{"compound": "the reaction C2H4* + O* → CH2CH* + OH* on Mo(111)", "method": "rev-vdW-DF2", "remark": "this method missed its lab check", "activation barrier from the separately adsorbed reactants [eV]": 1.14}
{"compound": "reaction Ru(dmbd)(CO)3* + O* → Ru(CH3C(CH2)C(CH2)CH2)(CO)3* + OH* on Ru(10-15)", "system": "dmbd: 2,3-dimethylbutadiene", "method": "rev-vdW-DF2", "remark": "this method missed its lab check; the barrier may be too low, as DFT didn't follow the whole path; a much lower path may exist", "activation barrier from the separately adsorbed reactants [eV]": 2.26}